DFT results

- NiO6PtSr2 in R-3, -1% biaxial strain in the (11-20) plane: GGA-PBEsol density of states N(E) averaged over approximately EF ± 0.2 eV 0.549 states/eV per atom, strain energy per atom 1.685 meV atom⁻¹, average of the two in-plane principal stresses (tension taken as positive) -2.215 GPa
- MoB-type tungsten monoboride, -0.5% biaxial strain in the (110) plane: MS1 density of states N(E) averaged over approximately EF ± 0.2 eV 0.288 states/eV per atom
- Ag2F3 in R-3c, started as R-3: AM05 density of states N(E) averaged over approximately EF ± 0.2 eV 0.432 states/eV per atom, energy difference ΔE with respect to the R-3c phase 0.00 meV atom⁻¹
- InSeTl in C2/m, +1.5% biaxial strain in the (001) plane: r²SCAN density of states N(E) averaged over approximately EF ± 0.2 eV 0.151 states/eV per atom
- Os4Pt5 in I4/mmm: TM density of states N(E) averaged over approximately EF ± 0.2 eV 0.960 states/eV per atom
- NbMoS4 in R3m, +1.5% shear strain between [11-20] and [1-100]: GFN1-xTB (tight binding) density of states N(E) averaged over approximately EF ± 0.2 eV 0.739 states/eV per atom
- Y4TiN5 in I4/m: BEEF-vdW density of states N(E) averaged over approximately EF ± 0.2 eV 0.210 states/eV per atom
- BPdPt in P2/m, +2.25% biaxial strain in the (001) plane, other dimensions held: BLYP density of states N(E) averaged over approximately EF ± 0.2 eV 0.295 states/eV per atom
- Cd2Ti5 in C2/m: r²SCAN density of states N(E) averaged over approximately EF ± 0.2 eV 1.244 states/eV per atom
- Co3Cu5 in Pmm2: GGA-PBEsol density of states N(E) averaged over approximately EF ± 0.2 eV 0.703 states/eV per atom, spin polarization near the Fermi level -48.52 %, max. atomic spin moment ms 1.651 μB
- InPt4Sc5 in P4/mmm: AM05 (remark: doubtful) density of states N(E) averaged over approximately EF ± 0.2 eV 0.634 states/eV per atom
- C3Hf3NNb in Amm2: LDA density of states N(E) averaged over approximately EF ± 0.2 eV 0.278 states/eV per atom
- AlGa in R-3m: LDA density of states N(E) averaged over approximately EF ± 0.2 eV 0.396 states/eV per atom, mean Fermi velocity ⟨vF⟩ 14.12 10⁵ m/s
- SrIr2P2 in I4/mmm, -1.5% uniaxial strain along [110]: optB88-vdW density of states N(E) averaged over approximately EF ± 0.2 eV 0.398 states/eV per atom
- Co4Mn3Pt in R3m: GGA-PBEsol (remark: doubtful) density of states N(E) averaged over approximately EF ± 0.2 eV 1.341 states/eV per atom, spin polarization near the Fermi level -24.85 %, max. atomic spin moment ms 1.638 μB
- Ba2PtCu in R3m, -1.5% biaxial strain in the (0001) plane: optB88-vdW density of states N(E) averaged over approximately EF ± 0.2 eV 0.912 states/eV per atom, mean Fermi velocity ⟨vF⟩ 3.093 10⁵ m/s, strain energy per atom 3.610 meV atom⁻¹, average of the two in-plane principal stresses (tension taken as positive) -1.084 GPa
- CsCl-type YZn: r²SCAN density of states N(E) averaged over approximately EF ± 0.2 eV 0.895 states/eV per atom, mean Fermi velocity ⟨vF⟩ 3.903 10⁵ m/s
- CCdMnSc2 in P4/mmm: LDA (remark: not the ground state; doubtful) density of states N(E) averaged over approximately EF ± 0.2 eV 0.662 states/eV per atom, modulus of rigidity (Hill average) 84.72 GPa, VRH-averaged elastic modulus E 212.1 GPa, single-crystal elastic constant C11 284.4 GPa, single-crystal elastic constant C12 24.10 GPa, single-crystal elastic constant C13 77.24 GPa
- AlN4RuTi2 in P-6m2: GGA-PBEsol density of states N(E) averaged over approximately EF ± 0.2 eV 0.319 states/eV per atom
- Pd2Si2Sr in P4/nmm, +1.12% shear strain between [001] and [110]: r²SCAN density of states N(E) averaged over approximately EF ± 0.2 eV 0.429 states/eV per atom, strain energy per atom 0.415 meV atom⁻¹, τ_shear 0.644 GPa
- CaFeGeO6Sr in F-43m: GGA-PBEsol density of states N(E) averaged over approximately EF ± 0.2 eV 0.347 states/eV per atom, spin polarization near the Fermi level -46.65 %, max. atomic spin moment ms 2.831 μB
- GeWZr in P4/nmm: GGA-PBEsol density of states N(E) averaged over approximately EF ± 0.2 eV 0.641 states/eV per atom
- GeLa2SiZn2 in P-6m2: r²SCAN density of states N(E) averaged over approximately EF ± 0.2 eV 0.618 states/eV per atom
- Ba2Cu6In in P-3m1, on the lattice of Ba2Ag6In: WC density of states N(E) averaged over approximately EF ± 0.2 eV 0.549 states/eV per atom
- CoPtSnU2 in Pmc21: GGA-PBEsol density of states N(E) averaged over approximately EF ± 0.2 eV 1.976 states/eV per atom, spin polarization near the Fermi level 65.45 %, max. atomic spin moment ms 1.490 μB
- AlCo7 in Fm-3m: SCAN density of states N(E) averaged over approximately EF ± 0.2 eV 0.612 states/eV per atom, spin polarization near the Fermi level -37.45 %, max. atomic spin moment ms 1.642 μB
- B4N3Sb in Amm2, on the lattice of B4N3As: v2-sregTM density of states N(E) averaged over approximately EF ± 0.2 eV 0.091 states/eV per atom
- Cs2IrF6 in Fm-3m: LDA density of states N(E) averaged over approximately EF ± 0.2 eV 0.939 states/eV per atom, spin polarization near the Fermi level -92.08 %, max. atomic spin moment ms 0.593 μB
- Ag3Cu4Sn3 in P3m1: LAK (remark: doubtful) density of states N(E) averaged over approximately EF ± 0.2 eV 0.344 states/eV per atom
- CrRh4 in I4/m: MS-B86bl density of states N(E) averaged over approximately EF ± 0.2 eV 0.932 states/eV per atom, spin polarization near the Fermi level 25.44 %, max. atomic spin moment ms 2.575 μB
- Ir2Mo3NiSi3 in P3m1: BEEF-vdW density of states N(E) averaged over approximately EF ± 0.2 eV 0.594 states/eV per atom
- In3Ni2Ti3 in P-62m, on the lattice of Ti3Rh2In3: GGA-PBEsol density of states N(E) averaged over approximately EF ± 0.2 eV 0.896 states/eV per atom, spin polarization near the Fermi level 13.66 %, max. atomic spin moment ms 0.224 μB